ordered Mg$_{0.5}$Zn$_{0.5}$Sc$_2$Ag in R$\bar{3}$m / PET-OMat-S (machine-learned potential) / minimum optical phonon frequency ω$_{min}$ at the Γ point (imaginary modes negative): 66.55 cm⁻¹
Cu$_2$Ni$_3$Sn$_2$ in C2/m, (001) in-plane biaxial strain of +1.5% / DFT-r2SCAN / longest Sn–X distance (X = first-shell neighbor): 2.593 angstrom / perpendicular strain ε$_⊥$ along the (001) normal: -1.478 %
Ca3NiN2O in P4/mmm / DFT-PBEsol (remark: not the ground state) / average DOS within approximately ±0.2 eV of the Fermi level: 0.280 states/eV per atom / spin polarisation in the vicinity of the Fermi level: -27.08 % / highest spin moment of any atom: 0.892 μB
UNi4In in F-43m, +1.5% uniaxial strain along [110], other dimensions held / DFT-PBEsol / mean nearest-neighbour (NN) spacing: 2.579 angstrom / shortest U–neighbor distance in the first coordination shell: 2.859 angstrom / longest U–X distance (X = first-shell neighbor): 3.016 angstrom